Simulation summary

transition-state theory on rev-vdW-DF2//r2SCAN+rVV10 (no better than guessing on published processes) run on W(110) (clean) vs. a-SiO₂ (4.1 OH nm⁻²), initial uptake of bis(cyclopentadienyl)dimethylhafnium after the inhibitor bis(dimethylamino)dimethylsilane (100 Pa; a layer with a one-molecule gap in each cell wherever it stays), p_precursor = 10 Pa (remark: this method missed its lab check on sticking probabilities; first steps on ideal surfaces, not a film's selectivity; one patch of a glass that a learned potential made; the slab has a lower form; this approach missed its lab check on selectivity; uptake on SiO2 is rough; uptake on W(110) is rough) finished: log10 of the uptake selectivity for W(110) over SiO₂ (ratio of rates) at 150 °C = 7.3